First-principles data

Calculations on Al1 B4 Mg1 in Immm with DFT (r2SCAN) yield an a-axis lattice constant of 3.039 Å, a cell parameter along the b axis of 5.249 Å and a c lattice constant of 6.658 Å. Calculations on the (100) surface of rutile MgF2 in P42/mnm (9.4 Å film) with DFT-PBE yield a CBM depth below vacuum of 3.14 eV.